Simulation summary

| Crystal | System | Theory | Remark | Onset energy of the oxygen K-edge NEXAFS spectrum at the 0.25 Mb level [eV] | Centre of gravity of the oxygen K-edge X-ray absorption spectrum over 528–548 eV [eV] | Energy position of peak 1 of 2 in the O K-edge X-ray absorption near-edge structure [eV] | O K-edge absorption peak energy (2nd of 2 peaks) [eV] |
|---|---|---|---|---|---|---|---|
| amorphous InGaZnO4 generated with a cooling rate of 3 K/ps | O atom (neighbours Ga at 1.93 Å (which has 4 O), Ga at 1.98 Å (5 O), Zn at 2.06 Å (4 O), In at 2.33 Å (6 O); 2.44 Å from the defect) at an O vacancy (charge 0; the missing O was bonded to 1 In, 1 Ga and 2 Zn; nearest metals Zn at 1.4 Å, Zn at 1.7 Å, In at 2.3 Å, Ga at 2.7 Å and Ga at 3.1 Å), broadening of 1 eV, energy axis shifted so the ZnO peak matches experiment | r2SCAN with a full core hole | such values missed their lab check; a learned potential made the glass; includes a lasting rearrangement of the glass | 532.31 | 538.36 | 533.9 | 538.7 |